Computed values

Q: What does mBJ give for substitutional Mn on the Ge site in rhombohedral As2 Ge1 Te4 in R$\bar{3}$m (1 in every 4 substituted)?
A: The net μ$_{spin}$ per cell is 5.001 μB and the maximum local spin moment is 4.057 μB.

Task: estimate the HSE06 result for a neutral S antisite on the Mo site (site 3 of 3) in a sheet of Mo3 S10 Ta2 (30-atom supercell, referenced to the pure elements) (remark: doubtful: it includes the strain energy of another functional's geometry).
Answer: formation energy 5.7 eV

Task: estimate the PBEsol result for a (100) slab of monoclinic Cd3 S5 Zn2 in C2 (17.9 Å slab).
Answer: conduction band minimum below the vacuum level 5.0 eV

Task: estimate the r2SCAN result for the (11-20) surface of NaInSe2 in R-3m (6.0 Å film).
Answer: IP 4.9 eV

Q: What does r2SCAN give for a neutral La interstitial in NaLa2TlTe4 in P2/m (32-atom cell)?
A: The calculated max. energy gap near E$_{F}$ is 1.164 eV and the calculated E$_{LUMO}$ − E$_{HOMO}$ is 0.000 eV.

Q: What does vdW-DF-C09 give for monoclinic Nb3 Pt2 Ta1 Ti2 in C2?
A: The density of electronic states g(E) within roughly 0.4 eV on either side of the Fermi level is 0.794 states/eV per atom.

Q: What does PET-OMAD-S (machine-learned potential) give for Na2LaSbS4 in P2/m?
A: The bulk modulus is 29 GPa.

Q: What does PBEsol+DMFT give for a neutral vacant O site (site 1 of 2) in double perovskite Pb$_{2}$CoTeO$_{6}$ in C2/m (30-atom supercell)?
A: The largest long-lived d-shell local moment in the paramagnetic state is 2.910 μB and the largest unscreened (instantaneous) d-shell local moment is 2.935 μB.